Simulation summary

Crystal	Space group	System	Functional	Remark	Specific surface energy [J/m^2]
yttrium niobium nitride YNbN$_{2}$	Pnma, orthorhombic	(010) face, film thickness 6.5 Å	vdW-DF3-opt1	doubtful: it includes the strain energy of another functional's geometry	2.29